DD-PBE0 on HSE06 geometries predicts that a substitutional vanadium atom in diamond (carbon) (charge 0, spin 1/2, about D2d symmetry, nucleus: C with 4 C at 1.54 to 1.56 Å, 2.97 Å from the atom with the most spin, mean of 4 alike) has an isotropic ¹³C hyperfine coupling a of -1.19 MHz, an axial ¹³C hyperfine coupling b (A∥ = a + 2b) of 0.70 MHz and a net spin on the atom (in its Voronoi cell) of -0.001 electrons.
PBEsol on HSE06 geometries gives Be on Si's site next to vanadium (V, which isn't a vacancy) on Si's site in 4H-SiC (space group P63mc) (4H polytype, charge -2, spin 1/2, on the hexagonal site of Si and the quasi-cubic site of Si, about Cs symmetry, nucleus: C with 3 Si at 1.86 to 1.87 Å and 1 V at 2.09 Å, 2.09 Å from the atom with the most spin) an isotropic ¹³C hyperfine coupling a of -17.0 MHz, an axial ¹³C hyperfine coupling b (A∥ = a + 2b) of -1.05 MHz and a net spin on the atom (in its Voronoi cell) of 0.011 electrons.